First-principles data

At the r2SCAN+rVV10 level, a neutral In atom on Si's site in clean strained Si(001)-(2×1), ε_∥ = +1.5% (surface supercell of 2.44 nm²) (remark: a bare dimer is flat rather than buckled in some state; includes a rearrangement of the surface; on this stretched face a flat dimer may be lower) shows a mean length of the In atom's bonds to the host (in the second atomic layer) of 2.67 Å, a mean length of the In atom's bonds to the host (in the third atomic layer (under a dimer row)) of 2.79 Å and a mean length of the In atom's bonds to the host (in the fourth atomic layer (under a dimer row)) of 2.72 Å.